DFT results

Mg2Cu3Si (P63/mmc), dilute Ir solute / r²SCAN (remark: it replaces Cu; with a chemical potential of -0.28 eV for the replaced atom) / enthalpy of dissolution of the solute from its elemental form -1.16 eV
Mg₃MoN₄ (Pmn2₁), neutral vacant magnesium site (Va_Mg), Wyckoff 2a, (x, y, z) = (0, 0.16, 0), Mg-rich chemical potentials / r²SCAN / formation energy before relaxation 7.50 eV / total magnetic moment change ΔM 2 μ_B
monoclinic wolframite-type CuWO₄ (P2/c), neutral vacant copper site (Va_Cu), Cu-rich regime / r²SCAN / formation energy before relaxation 4.41 eV
ZrCoBi(111) surface (F4̄3m), terminated by Zr over Co, from the bulk band edges / r²SCAN / ionization energy 3.7 eV
η2-CuAl, dilute Bi solute / r²SCAN (remark: it replaces Al) / heat of solution ΔH_sol at the solubility limit 1.85 eV / volume change 13.8 Å³ per solute atom
RbLiHfS₃ (Cmcm), vacant rubidium site (Va_Rb), growth conditions giving the lowest defect formation energy / r2SCAN with HSE06 band edges (remark: further charges may be stable) / formation energy E_f of the defect with charge 0 for a Fermi level at the top of the valence band 1.53 eV / formation energy E_f of the defect with charge -1 for a Fermi level at the top of the valence band 1.81 eV
Ca₂SiF₈(010) surface (C2/m), terminated by 2 F over Ca₂SiF₄ / r²SCAN / surface formation energy 0.3 J m-2
ZnTi(BO3)2 (P21/c), F on O's site, site 4e at 0.06 0.67 0.9 / r2SCAN with HSE06 band edges (remark: further charges may be stable) / ZPL (h⁺ capture at q = 0) 3.35 eV / reorganisation energy λ for hole capture by a centre of charge 0 0.80 eV / average phonon energy for hole capture in charge state 0 104 meV / lower bound on the Huang–Rhys factor S for hole capture in charge state 0 7.7 / classical barrier ΔE_b for non-radiative hole capture in the 0 charge state 2.03 eV / E_em (radiative h⁺ capture, initial charge 0) 2.55 eV
LaPd5Si2 (Immm), (011) surface, ending in La over Pd / r²SCAN / work function Φ 2.6 eV
FeCo₂Al₃(100) surface (P4/mmm), terminated by FeCo₂ over 3 Al / r²SCAN / work function Φ 4.3 eV
MgCd₇O₈ (P3m1), lithium replacing magnesium (Li_Mg) / DD-RSH-CAM / (+/0) thermodynamic transition level above the valence band edge 0.91 eV / (+/0) thermodynamic transition level below the conduction band edge 1.30 eV / (0/−) thermodynamic transition level above the valence band edge 1.18 eV / (0/−) thermodynamic transition level below the conduction band edge 1.03 eV
μ-Ta₆Fe₇(011̄2) surface, terminated by a half layer of Fe over Ta, Fe and Ta₂Fe₂ / r²SCAN / outward shift δz of outer Fe atoms with respect to mid-slab -0.11 Å
LaZnSbO (P4/nmm), vacant zinc site (Va_Zn) / DD-RSH-CAM / (0/−) thermodynamic transition level above the valence band edge 0.01 eV / (0/−) thermodynamic transition level below the conduction band edge 0.78 eV / (−/2−) thermodynamic transition level above the valence band edge 0.05 eV / (−/2−) thermodynamic transition level below the conduction band edge 0.74 eV
scheelite-type CaSeO₄, native oxygen interstitial (Oᵢ) / DD-RSH-CAM / (2+/+) thermodynamic transition level above the valence band edge 3.12 eV / (2+/+) thermodynamic transition level below the conduction band edge 5.00 eV / (+/0) thermodynamic transition level above the valence band edge 3.24 eV / (+/0) thermodynamic transition level below the conduction band edge 4.88 eV / (0/2−) thermodynamic transition level above the valence band edge 5.54 eV / (0/2−) thermodynamic transition level below the conduction band edge 2.58 eV
cubic In₂O₃, vacant indium site (Va_In) / PBE0 / (0/3−) thermodynamic transition level above the valence band edge 2.47 eV
Fe₂TiSi(110) surface (Fm3̄m), terminated by Fe₂TiSi over Fe₂TiSi / r²SCAN / surface formation energy 3.0 J m-2